Calculated properties

- m-HfO2, Sn at the Hf position next to Sn at the Hf position, charge -1, spin 1/2, about C1 symmetry, nucleus: Sn with 6 O at 2.03 to 2.21 Å, part of the defect, 4.0 Å from the atom with the most spin: DD-PBE0 on HSE06 geometries (remark: this charge is never the stable one) net unpaired spin inside the atomic Voronoi polyhedron 0.012 electrons
- 4H-SiC, Cl at the C position next to a C antisite on the Si site, 4H polytype, charge +2, spin 1/2, on the hexagonal site of Si and the quasi-cubic site of C, about Cs symmetry, nucleus: Si with 4 C at 1.87 to 1.92 Å, 2.8 Å from the atom with the most spin, mean of 2 alike: HSE06 net unpaired spin inside the atomic Voronoi polyhedron 0.011 electrons, PAW-sphere s spin population of the atom 0.002 electrons, Np↑ − Np↓ in the atom's PAW sphere 0.004 electrons, d-orbital spin population in the atom's PAW sphere 0.001 electrons